DFT results

U4ReOsAl6 intermetallic in P-3m1, under uniaxial strain of +3% in the [0001] direction by PBEsol -> cell volume per atom 18 Å³ per atom
strontium tin sulfide Sr3SnS4 in Pm-3m by r²SCAN -> cell volume per atom 27 Å³ per atom
zirconium molybdenum selenide ZrMo2Se8 in P-3m1 by PET-OMat-S+D3(BJ) (machine-learned potential) -> cell volume per atom 27 Å³ per atom
In2GeF4 in I4/mmm by r2SCAN+rVV10 -> cell volume per atom 17 Å³ per atom
CdHgSeTe in Pmm2, biaxially strained by +3% in the (010) plane by Stillinger-Weber (force field) -> cell volume per atom 32 Å³ per atom
mercury zinc selenide Hg3Zn2Se5 in Cm, under uniaxial strain of +2% in the [100] direction by PET-MAD-S 1.6 (machine-learned potential) -> cell volume per atom 27 Å³ per atom
Mg4Pd3Cu intermetallic in Cmcm by PBEsol -> cell volume per atom 15 Å³ per atom
Nb6MnMg in Pm-3 by r²SCAN -> cell volume per atom 17 Å³ per atom
LaPdIn intermetallic in P-6m2 by PBEsol -> cell volume per atom 24 Å³ per atom
CsCrTeO6 in P312, 5 GPa by HSE06 -> cell volume per atom 15 Å³ per atom
Bi2OS2 in P4/nmm, 8 GPa by r2SCAN+D3(BJ) -> cell volume per atom 20 Å³ per atom
Re2S2TeSe in Imm2 by PBEsol -> cell volume per atom 20 Å³ per atom
WPt2Ni2 intermetallic in C2/m by r²SCAN -> cell volume per atom 13 Å³ per atom
CaTiIrAl intermetallic in F-43m by PET-OMat-S (machine-learned potential) -> cell volume per atom 17 Å³ per atom
Ta2W3Nb2 intermetallic in R-3m by LDA -> cell volume per atom 16 Å³ per atom
SrCaPt4Sb4 in P4mm, +4.5% biaxial strain in the (001) plane by r²SCAN -> cell volume per atom 24 Å³ per atom